Computed values

1. MoTaSiC3 [#156]: DFT-r2SCAN DOS within ~0.4 eV of EF 0.451 states/eV per atom
2. Ga2NP [#8], substitutional Si on the Ga site (Si_{Ga}) (site 1 of 6), site fraction 1/12: DFT-PBEsol DOS within ~0.4 eV of EF 0.115 states/eV per atom
3. Al3V2 [#12], neutral Al on the vanadium site (Al_{V}), 30-atom supercell: DFT-r2SCAN DOS within ~0.4 eV of EF 0.440 states/eV per atom
4. cubic Al3Ti, substitutional Mg on the Ti site (Mg_{Ti}), site fraction 1/8: r2SCAN+SOC DOS within ~0.4 eV of EF 0.496 states/eV per atom